transition-state theory with Eckart tunneling on ωB97M-V//ωB97X-D3(BJ) run on gas-phase reaction Si(CH3)3(N(CH3)2) + SiH(OSiH3)3 → SiH(CH3)3 + Si(OSiH3)3(N(CH3)2), second reactant: a molecular model of a hydride; surface modeled: silica (remark: not checked against measurements) finished: high-pressure-limit log₁₀(reaction efficiency per collision) at 100 °C = -22.4, high-pressure-limit log₁₀(reaction efficiency per collision) at 200 °C = -19.4, high-pressure-limit log₁₀(reaction efficiency per collision) at 300 °C = -17.4, high-pressure-limit log₁₀(reaction efficiency per collision) at 400 °C = -16.0
transition-state theory with Eckart tunneling on ωB97M-V//ωB97X-D3(BJ) run on protolytic elimination of HF from InF3 + HCOOH to form In(HCOO)F2 in the gas phase (remark: this method missed its lab check on rates; in ωB97M-V at 300 °C it's limited by collisions, so only an upper bound; overstated, as the saddle lies below the reactants) finished: high-pressure-limit log₁₀(reaction efficiency per collision) at 100 °C = 0.0, high-pressure-limit log₁₀(reaction efficiency per collision) at 200 °C = 0.0, high-pressure-limit log₁₀(reaction efficiency per collision) at 300 °C = 0.0, high-pressure-limit log₁₀(reaction efficiency per collision) at 400 °C = 0.0
transition-state theory on rev-vdW-DF2//r2SCAN+rVV10 run on bare TiN(100) slab, reaction Mo(PhEt)2 → C16H19Mo* + H* (by C-H scission, on the surface's metal atoms; Mo(PhEt)2 = bis(ethylbenzene)molybdenum) at a full inhibitor layer of aniline (bound by aniline → C6H6N* + ½ H2; 4.5 per nm²), less one molecule per cell,, surface cell area 1.78 nm², p = 10 Pa (remark: not checked against measurements; a structure isn't fully relaxed; other bonds change too; with estimated vibrations) finished: log10 of the reactive sticking coefficient at 250 °C = -14.9
transition-state theory on rev-vdW-DF2//r2SCAN+rVV10 run on non-crystalline SiO2 with 4.1 surface OH groups per square nanometer, reaction [C2H3O2]* + Mo(C6H6)2 → [C2H3O2]Mo(C6H6)* + C6H6 at a full inhibitor layer of acetic acid (bound by AcOH + OH* → C2H3O2* + H2O; 3.4 per nm²), less one molecule per cell,, surface cell area 1.45 nm², p = 10 Pa (remark: not checked against measurements; a structure isn't fully relaxed; from a constrained structure, not a true saddle; one patch of a glass that a learned potential made; the slab has a lower form; with estimated vibrations) finished: log10 of the reactive sticking coefficient at 250 °C = -16.5